Crystal; Symmetry; System; Theory; Theoretical band gap [eV]; measured
LaYSc2O6; P3m1, #156; -; GW (G0W0 from PBE); 5.26; -
SnO; Pmn21, #31; biaxially strained by +2.4% in the (010) plane; rVV10; 1.43; unstrained SnO (P4/nmm): band gap 0.7 eV (indirect, optical absorption)
KMgNdHg; F-43m, #216; -; DFT-PBEsol; 0.00; -
LiAg4Sb2; R-3m, #166; -; vdW-DF-C09; 0.00; -